1. AlPtZrLi [F-43m]: r2SCAN Bader partial charge averaged over Li sites 0.83 e, Bader partial charge averaged over Zr sites 1.55 e, Bader partial charge averaged over Pt sites -3.55 e, Bader partial charge averaged over Al sites 1.17 e
2. Bi2TlRbCs2 [Ibam]: HSE06 computed E_g (direct) 0.63 eV, bandgap calculated with spin–orbit coupling (SOC) 0.00 eV